At the DFT-LDA level, a Cu_Rh center (site 1 of 2) in Ti-Rh-Al compound Ti₆Rh₇Al₁₆ (space group Fm3̄m, no. 225) (1 out of 7) shows an average DOS within approximately ±0.4 eV of the Fermi level of 0.427 states/eV per atom. According to mBEEF, SrAgVTe₃ (strontium silver vanadium telluride) (space group P2₁/m, no. 11) has an average DOS within approximately ±0.4 eV of the Fermi level of 0.503 states/eV per atom, a spin polarisation near the Fermi level of 72.89 % and a largest atomic spin magnetic moment of 2.378 μB.